Calculated properties

When cubic N2 Si1 (#205) (ε_[110] = +1%, uniaxial) is calculated with DD-RSH-CAM, the calculated bandgap is 7.5 eV.

We ran rSCAN on tetragonal aluminum monophosphide (AlP) (#136) and found that its calculated bandgap is 2.1 eV. In the lab, AlP (zincblende, F-43m) shows a band gap of 2.45 eV (298 K, indirect).